Calculated properties

rhombohedral HfTiSnS₆ (space group R3), sheet, 1 layer
functional: MS1
directionally averaged hole effective mass (harmonic mean): 0.327 mₑ